{"formula": "Fe2TiSi", "sg": "Fm-3m", "xc": "r²SCAN", "energy of formation [eV per atom]": -0.53}
{"formula": "BaMgSiO4", "sg": "I-4", "xc": "r²SCAN", "energy of formation [eV per atom]": -3.10}
{"formula": "TiFeCo2", "sg": "Fm-3m", "xc": "r²SCAN", "energy of formation [eV per atom]": -0.31}
{"formula": "SrSi(BO3)2", "sg": "I-42d", "xc": "r²SCAN", "energy of formation [eV per atom]": -2.89}
{"formula": "Sc2CBr", "sg": "P63/mmc", "xc": "r²SCAN", "energy of formation [eV per atom]": -1.11}
{"formula": "BiFeO3", "sg": "P4mm", "xc": "r2SCAN+U", "energy of formation [eV per atom]": -1.52}
{"formula": "Mn2Co4SiB", "sg": "P4/mmm", "xc": "r²SCAN", "energy of formation [eV per atom]": -0.19}
{"formula": "Mg4NCl5", "sg": "C2/c", "xc": "r2SCAN+U", "energy of formation [eV per atom]": -1.72}
{"formula": "alpha-AlO(OH)", "xc": "r²SCAN", "energy of formation [eV per atom]": -2.50, "experimental value": "formation enthalpy -999.4 kJ/mol (diaspore, 298.15 K)"}
{"formula": "NaFeO2", "sg": "P41212", "xc": "r2SCAN+U", "energy of formation [eV per atom]": -1.79, "experimental value": "Na2Fe2O4 (phase not stated): formation enthalpy -1330.5 kJ/mol (298 K)"}
{"formula": "Y2Mn2GeSi", "sg": "P4mm", "xc": "r²SCAN", "energy of formation [eV per atom]": -0.69}
{"formula": "Ta3Ni5Si", "sg": "P63/mcm", "xc": "r²SCAN", "energy of formation [eV per atom]": -0.41}